Computed values

MgLiCuSnSTe3 in No. 1 was studied in SevenNet-0 (machine-learned potential), where its VRH shear modulus G equals 9.62 GPa, its E_Hill equals 26.35 GPa, its Poisson's ratio νH in the Hill approximation equals 0.369, its vL (polycrystal) equals 3.210 km s⁻¹, its transverse elastic wave velocity in the polycrystal equals 1.462 km s⁻¹ and its θD from the mean sound velocity equals 159.8 K.
Mn3N2 in I4/mmm (+1% biaxial strain in the (001) plane) was studied in OFR2 (remark: not the ground state), where its magnetization M equals 1.40 μB/atom.
Within r2SCAN meta-GGA, Mo2Ag3Co3 in No. 38 is found to have an electronic DOS in a window of about ±0.2 eV centered on the Fermi energy of 0.641 states/eV per atom, a spin polarisation of the electronic states near the Fermi level of 26.87 % and a largest atomic spin magnetic moment of 1.579 Bohr magnetons.
Within HSE06 hybrid DFT, Ba6SSe3Te2 in No. 12 (-0.8% biaxial strain in the (100) plane) is found to have an a-axis length of 20.80 Å, a b of 4.716 Å, a lattice parameter c of 9.467 Å, a crystal density of 4.951 g/cm³, a ⟨dNN⟩ of 3.296 Å and a minimum distance from Ba to its nearest neighbors of 3.256 Å.
Zr3Pd2PtIn3 in No. 189 (on the lattice of Ti3Pd2PtIn3) was studied in HISS (remark: doubtful), where its electronic DOS in a window of about ±0.2 eV centered on the Fermi energy equals 0.491 states/eV per atom.
Within optB88-vdW, ordered W0.5Mo0.5S2 in No. 35 is found to have a mean atomic volume of 18.7 Å³/atom.
Within DFT (PBEsol), WCo2Pt in I-4m2 (spins ferromagnetic) is found to have a magnetization M of 0.33 μB/atom.
Within r²SCAN+rVV10, CuAu-ordered GaP0.5As0.5 (-1% biaxial strain in the (001) plane) is found to have an energy relative to the unstrained structure of 2.103 meV/atom and an avg. in-plane stress (+ = tension) of -1.450 GPa.